Calculated properties

Task: estimate the ωB97M-V//ωB97X-D3(BJ) result for the unimolecular decomposition FeCl3⁻ → Cl + FeCl2⁻ in vacuum (remark: not checked against measurements; unsure, as CCSD(T) disagrees).
Answer: dissociation energy at 0 K 4.33 eV

Task: estimate the ωB97M-V//ωB97X-D3(BJ) result for the O⁻ + LuCl dissociation channel of isolated LuOCl⁻ (remark: not checked against measurements).
Answer: dissociation energy at 0 K 5.58 eV

Q: What does ωB97M-V//ωB97X-D3(BJ) give for the gas-phase dissociation ZnF2⁻ → ZnF⁻ + F (remark: not checked against measurements)?
A: The dissociation energy at 0 K is 4.05 eV.

Q: What does ωB97M-V//ωB97X-D3(BJ) give for the gas-phase dissociation CF2BrI⁺ → CF2Br + I⁺ (remark: not checked against measurements)?
A: The dissociation energy at 0 K is 2.43 eV.

Task: estimate the ωB97M-V//ωB97X-D3(BJ) result for the gas-phase dissociation AlMe2(SiCl3)⁺ (rearranged) → AlMe(SiCl3) + CH3⁺ (remark: not checked against measurements).
Answer: dissociation energy at 0 K 4.95 eV

Task: estimate the ωB97M-V//ωB97X-D3(BJ) result for the gas-phase dissociation HNEtMe⁺ → CH3NHCHCH3⁺ + H (parent molecule: ethylmethylamine) (remark: not checked against measurements).
Answer: dissociation energy at 0 K 1.05 eV

Task: estimate the ωB97M-V//ωB97X-D3(BJ) result for the gas-phase dissociation OsCl⁺ → Os⁺ + Cl (remark: not checked against measurements; includes a large, rough spin-orbit shift).
Answer: dissociation energy at 0 K 3.45 eV

Task: estimate the ωB97M-V//ωB97X-D3(BJ) result for loss of neutral CO from FeI(CO)2⁻ to form FeI(CO)⁻ in the gas phase (remark: not checked against measurements; unsure, as CCSD(T) disagrees; spin-contaminated).
Answer: dissociation energy at 0 K 1.22 eV

Task: estimate the ωB97M-V//ωB97X-D3(BJ) result for elimination of a neutral N atom from the gas-phase CH2FCN⁺ cation, with rearrangement of the resulting CH2FC⁺ (parent molecule: fluoroacetonitrile) (remark: not checked against measurements).
Answer: dissociation energy at 0 K 3.11 eV

Task: estimate the ωB97M-V//ωB97X-D3(BJ) result for the gas-phase dissociation SiF2(OSiMe3)⁻ → SiF2 + OSiMe3⁻ (remark: not checked against measurements).
Answer: dissociation energy at 0 K 2.82 eV

Q: What does ωB97M-V//ωB97X-D3(BJ) give for elimination of a neutral H atom from the gas-phase CH2(SiH3)2⁺ cation, with rearrangement of the resulting SiH3CH2SiH2⁺ (parent molecule: 1,3-disilapropane) (remark: not checked against measurements)?
A: The dissociation energy at 0 K is 0.51 eV.

Task: estimate the ωB97M-V//ωB97X-D3(BJ) result for BH2⁺ formation from gaseous BH2I⁺ by neutral loss of I (remark: not checked against measurements).
Answer: dissociation energy at 0 K 2.07 eV